When the initial uptake of HfCl4 after the inhibitor 1,2,4-triazole (100 Pa; a full layer wherever it stays) on bare W(110) versus amorphous SiO2 with 4.1 OH per nm² (precursor at 10 Pa) is calculated with transition-state theory on r²SCAN+rVV10 (no better than guessing on published processes) (remark: this method missed its lab check on sticking probabilities; first steps on ideal surfaces, not a film's selectivity; one patch of a glass that a learned potential made; the slab has a lower form; this approach missed its lab check on selectivity; uptake on W(110) may be too high), the log10 of the uptake rate on W(110) over that on SiO2 (150 °C) is 0.0 and the log10 of the uptake rate on W(110) over that on SiO2 (250 °C) is 0.0.